| formula | system | theory | remark | Arrhenius-form activation energy for release of the gaseous product from the surface at 250 °C [eV] | lg(k_des/s⁻¹) for gaseous product desorption, T = 250 °C |
|---|---|---|---|---|---|
| amorphous SiO2 with 4.1 OH per nm² | reaction OH* + PhSH → SPh* + H2O (PhSH = benzenethiol), 1.45 nm² cell, gas at 10 Pa | transition-state theory on ωB97M-V//r2SCAN+rVV10 | not checked against measurements; one patch of a glass that a learned potential made; the slab has a lower form | 0.16 | 12.9 |